tetragonal CeMg4Rh2 (P42/mnm)
functional: r2SCAN
energy of formation: -0.48 eV per atom

orthorhombic Ag8Se (Cmmm)
functional: r2SCAN+rVV10
energy of formation: 0.00 eV per atom